Calculated properties

When Ga incorporated on the Al sublattice next to the O self-interstitial in alpha-alumina (R-3c, rhombohedral) (charge -1, spin 1/2, about C1 symmetry, nucleus: Al with 6 O at 1.83 to 2.05 Å, 1.85 Å from the atom with the most spin) is calculated with r²SCAN on HSE06 geometries (remark: this charge is never the stable one), the quadrupole coupling eQVzz/h of ²⁷Al is -7.34 MHz and the net spin on the atom (in its Voronoi cell) is -0.004 electrons.
When S incorporated on the N sublattice in wurtzite aluminum nitride (charge 0, spin 1/2, about Cs symmetry, nucleus: Al with 4 N at 1.88 to 1.91 Å, 3.26 Å from the atom with the most spin) is calculated with HSE06 hybrid DFT, the quadrupole coupling eQVzz/h of ²⁷Al is -2.53 MHz, the field-gradient asymmetry η is 0.43, the net spin on the atom (in its Voronoi cell) is 0.012 electrons, the net s spin on the atom (in its PAW sphere) is 0.005 electrons and the net p spin on the atom (in its PAW sphere) is 0.003 electrons.